We ran HSE06 hybrid DFT on Ru on the Al site in luzonite Ga₀.₇₅Al₀.₂₅As [P4̄3m, no. 215] (chemically ordered alloy) and found that its distance from the Ru atom to its nearest neighbour, As (charge +1) is 2.37 Å, its displacement of the Ru atom from the lattice site (charge +1) is 0.01 Å, its distance from the Ru atom to its nearest neighbour, As (charge 0) is 2.38 Å, its displacement of the Ru atom from the lattice site (charge 0) is 0.12 Å, its distance from the Ru atom to its nearest neighbour, As (charge -1) is 2.41 Å and its displacement of the Ru atom from the lattice site (charge -1) is 0.01 Å.